DFT-PBEsol predicts that the band of the antisymmetric Si-O stretch of O bonded to C and Si (mixed with the O-C stretch of CH3 bonded to O; one mode per cell) at the reacting site after the step O-H* + Si(nPr)(OMe)3 → O-Si(OMe)3* + C3H8 on SiO2 (amorphous, surface OH: 4.1 nm⁻²) (1.5 nm² cell) (remark: one small patch, and a learned potential made the glass; the product may have lower forms) has a mean length of the bonds involved in the stretch of 1.624 Å.